Calculated properties

Q: What does non-SCC DFTB (tight binding) give for quartz (O<sub>2</sub>Si) in P3<sub>1</sub>21, No. 152 ((0001) in-plane biaxial strain of -3%)?
A: The E<sub>strained</sub> − E<sub>unstrained</sub> is 5.671 meV per atom and the average in-plane stress (tensile positive) is -2.624 GPa.

Task: estimate the MACE-MPA-0 (machine-learned potential) result for CoCu<sub>2</sub>MnO<sub>4</sub> in I-4m2, No. 119 ((001) in-plane biaxial strain of +0.5%) (remark: doubtful: it relaxed to a cell whose proportions differ from the given one's by over 8%).
Answer: E<sub>strained</sub> − E<sub>unstrained</sub> 0.412 meV per atom and average in-plane stress (tensile positive) 1.311 GPa

Q: What does PBEsol give for GeSc<sub>2</sub>Se<sub>2</sub>Te<sub>2</sub> in I-4m2, No. 119 ((001) in-plane biaxial strain of +0.8%)?
A: The E<sub>strained</sub> − E<sub>unstrained</sub> is 1.371 meV per atom and the average in-plane stress (tensile positive) is 1.261 GPa.

Q: What does rigid-ion Morse (force field) give for Mg<sub>3</sub>O<sub>8</sub>Zn<sub>5</sub> in Pm, No. 6 (under +1.5% shear between [001] and [010])?
A: The E<sub>strained</sub> − E<sub>unstrained</sub> is 0.307 meV per atom and the shear component of the stress tensor is 0.559 GPa.